Computed values

WC run on In2GaAl3P3As3 (Cm, #8), (010) surface plane, 6.1 Å thick layer finished: ionization potential = 5.2 eV
LAK run on ordered Cd0.5Hg0.5Te, film, in (11-20) orientation,, ~9 Å thick ({110} of the parent cubic lattice), outermost Te replaced by S finished: ionization potential = 5.6 eV
WC run on P, Sb on a lattice site (Sb_P) in a sheet, doped with 12.5% antimony (remark: doubtful) finished: ionization potential = 5.8 eV
DFT (LDA) run on BeZnO2 (I-42d), (110) surface, 6.1 Å film finished: ionization potential = 6.7 eV
revPBE run on Al5InAs6 (Cm), (010) surface, 12.2 Å film finished: ionization potential = 5.1 eV
DFT-PBE run on ordered Ga0.2Al0.8P (I-4, #82), (100) surface plane, 4.3 Å thick layer finished: ionization potential = 5.8 eV
DFT-r2SCAN run on ordered SrZr0.5Ti0.5O3 (I4/m, #87), (100) surface plane, 11.4 Å thick layer finished: ionization potential = 6.3 eV
rVV10 run on zinc iodide (ZnI2) (P4_2/nmc, #137), 2D slab, layer count 2 finished: ionization potential = 6.0 eV
DFT-PBE run on ScBiSSeTe, neutral Se-on-S antisite defect (Se_S) (next to 2 Bi and 4 Sc) in a sheet, simulation box of 20 atoms (remark: doubtful) finished: ionization potential = 5.5 eV
DFT-PBE run on CdTeMoO6 (P-42_1m, #113), 2D slab, 1 monolayer finished: ionization potential = 8.3 eV
LAK run on ordered AlP0.4As0.6 (R3m, #160), (11-20) surface plane, 7.9 Å thick layer finished: ionization potential = 5.9 eV
DFT-PBEsol run on ZrSiC2 (P63mc), (10-10) surface, 11.4 Å film finished: ionization potential = 3.1 eV
PBEsol+D3(BJ) run on tetragonal AgInSe2, (110) surface plane, 4.4 Å thick layer finished: ionization potential = 5.9 eV
PBE+D3(BJ) run on tetradymite-type Bi2Te2Se (R-3m), sheet, 1 layer finished: ionization potential = 5.4 eV
DFT-r2SCAN run on β-Mn2V2O7 (C2/m), (010) surface, 8.5 Å film finished: ionization potential = 5.3 eV [experiment: Mn2V2O7 (phase not stated): ionisation energy 5.5 eV (film, n-type, undoped, UPS)]
WC run on ordered Sc0.5Al0.5N (R-3m, #166), (11-20) surface plane, 7.6 Å thick layer finished: ionization potential = 3.5 eV
DFT-PBE run on Hg2SSe (P3m1), (11-20) surface, 6.4 Å film finished: ionization potential = 5.6 eV
PBE+D3(BJ) run on WSSe (P-3m1, #164), 2D slab, layer count 4 finished: ionization potential = 4.4 eV
HSE06@PBE run on ordered Sn0.25Si0.75 (Pmn2_1, #31), (100) surface plane, 4.0 Å thick hydrogen-passivated film finished: ionization potential = 5.4 eV
WC run on In3NPSb (P3m1, #156), (11-20) surface plane, 6.1 Å thick layer finished: ionization potential = 4.6 eV
PBE0@PBE run on magnesium cadmium oxide (Mg2CdO3) (Immm, #71), (010) surface plane, 9.0 Å thick layer finished: ionization potential = 6.6 eV
HSE06@PBE run on HgAs2O6 (P-31m, #162), (11-20) surface plane, 9.9 Å thick layer finished: ionization potential = 8.2 eV
rev-vdW-DF2 run on ordered Si0.5Ge0.5 (Iba2, #45), (100) surface plane, 6.8 Å thick hydrogen-passivated film finished: ionization potential = 4.4 eV
DFT (LDA) run on ordered Sn0.5Ge0.25Si0.25 (P3m1, #156), (11-20) surface plane, 8.6 Å thick hydrogen-passivated film finished: ionization potential = 4.6 eV